DFT results

substrate-free ultrathin HfO$_2$ film (polar orthorhombic Pmn21 parent phase, (101) orientation, 5 cation layers), indexed on a 3.4 × 5.1 × 3.8 Å cell, bare, faces named by its polarization as cut; r2SCAN on r2SCAN+rVV10 geometries (remark: not checked against measurements); energy of the parent bulk crystal relative to the bulk monoclinic (P21/c) phase: 125.0 meV per cation
Zr–N bond breaking by HF(aq) aided by H$_3$O⁺(aq) at an oxidized zirconium nitride surface (cluster model: Zr(OH)$_3$-NHZr(OH)$_3$), 3 further explicit waters, etchant at 1 mol/L, its parts already together, a path on which the metal first binds the new group; PBE0-D3(BJ)/SMD//B3LYP-D4 (remark: this method missed its lab check; the change with temperature is unreliable; rough, as its top isn't a saddle; the metal has fewer neighbors than in many solids, so may react far more easily than its film; the metal may hold too few waters; ωB97M-V's barriers on metals are below measured ones; forms with a further bridge, which can be much lower, were left out); log10 of the per-bond transition state theory rate in s⁻¹ at 80 °C with 1 M preformed etchant complex: 5.2
loss of one Cl atom from adsorbed AlClF$_2$ to the Al/Ni-terminated NiAl(110) surface, leaving AlF$_2$* and Cl*; r2SCAN+rVV10//rev-vdW-DF2 (remark: this method puts whole depositions too far uphill); ΔE of reaction with adsorbates at infinite separation: 0.40 eV
Si(001)-(2×1):H at an in-plane strain of −1.5%, reaction PH3(g) + H* → PH2* + H2(g) (exchange with a surface group; the two bonds swap partners) at a surface Si atom, 2.29 nm² cell; HSE06-D3(BJ)//r2SCAN+rVV10 (remark: not checked against measurements); adsorption energy of the reactant before it reacts (negative values mean binding): -0.29 eV; E(separated products) − E(separated reactants): -0.36 eV; reaction energy from separated reactants to adsorbed products, before desorption: -0.42 eV; E$_{des}$ of the gaseous product: 0.06 eV
amorphous Al2O3 with 7.2 OH per nm², reaction C6H6O3P* + H* → PhPO3H2 at a full inhibitor layer of phenylphosphonic acid (bound by PhPO3H2 + OH* → PC6H6O3* + H2O; 3.6 per nm²), 1.11 nm² cell; transition-state theory on rev-vdW-DF2//r2SCAN+rVV10 (remark: r2SCAN+rVV10 missed its lab check on layers' densities and losses; one patch of a glass that a learned potential made; the saddle may be that of another motion; the slab has a lower form; with estimated vibrations); log10 of the forward rate constant in s⁻¹ at 250 °C: -1.4
amorphous SiO2 with 4.1 OH per nm², reaction [C2H3O2]* + CoCp2 → C5H5* + [C2H3O2]Co(C5H5) (CoCp2 = bis(cyclopentadienyl)cobalt) at a full inhibitor layer of acetic acid (bound by AcOH + OH* → C2H3O2* + H2O; 3.4 per nm²), 1.45 nm² cell; HSE06-D3(BJ)//r2SCAN+rVV10 (remark: not checked against measurements; a higher saddle may lie on the way; from a constrained structure, not a true saddle; one patch of a glass that a learned potential made; the slab has a lower form); transition-state level, with the zero of energy at the separated reactants: 1.13 eV; activation barrier from the adsorbed state: 1.77 eV
c-boron nitride, interstitial boron (B$_{\mathrm{i}}$), charge 0, spin 1/2, about C2v symmetry, nucleus: N with 4 B at 1.52 to 1.58 Å, 2.23 Å from the atom with the most spin, mean of 4 alike; r2SCAN on HSE06 geometries; C$_Q$(¹⁴N): -0.81 MHz; spin-up minus spin-down electron count in the atom's Voronoi cell: 0.019 electrons
gaseous SiBr3I, name: tribromoiodosilane; CCSD(T)//ωB97X-D3(BJ) (remark: not checked against measurements); EA (vertical): 0.22 eV; EA (adiabatic): 1.39 eV; VDE (anion): 2.70 eV